Calculations on the reaction Si-N + H2 → Si-H + H-N of one molecule with one Si-N bond in amorphous hydrogenated silicon carbonitride (a-SiCN:H) containing 21 at.% hydrogen (Si46N32C26H28 model) (at one 1.87 Å bond picked for a low transition state, with the attacked Si bonded to 3 N and 1 C, and the leaving N to 3 Si at angles of 108° and 133° to the bond, with the molecule beside it, before it reacts) with r2SCAN+rVV10 (remark: the glass is a bond-switching model) yield a distance of the departing nitrogen atom from the attacked silicon atom of 1.92 Å, an interatomic distance from the attacked Si center to the attacking H of the reacting molecule of 1.92 Å, a H–H separation between the attacking and transferring atoms of the molecule of 0.76 Å and a distance between the leaving N and the transferred H of 1.98 Å.

Calculations on the reaction Si-N + HBr → Si-Br + H-N of one molecule with one Si-N bond in silicon-rich hydrogenated amorphous silicon nitride (SiN:H) with 13% H (modelled as Si52N56H16) (at one 1.74 Å bond picked for a low transition state and for a low product, with the attacked Si bonded to 2 N and 2 Si, and the leaving N to 1 H and 2 Si at angles of 113° and 138° to the bond, in the product) with r2SCAN+rVV10 (remark: the glass is a bond-switching model; the attacked bond doesn't fully break) yield a distance of the departing nitrogen atom from the attacked silicon atom of 1.89 Å, a distance from the molecule-derived Br to the attacked Si site of 2.81 Å, a separation of the migrating hydrogen from the molecule-derived bromine of 2.76 Å and a distance between the leaving N and the transferred H of 1.03 Å.